Computed values

Compound, Symmetry, System, Theory, Mean density of states in a window of roughly ±0.4 eV centred on EF [states/eV per atom]
Ba3TaTi2O9, P4/mmm, at 6 GPa, DFT (r2SCAN), 0.185
δ3-MoN, -, "biaxial ε∥ = +2%, (0001) plane", TPSS, 0.379
LuSbBi, No. 5, -, rSCAN, 0.335
MoW2TaS8, No. 25, -, rev-vdW-DF2, 0.276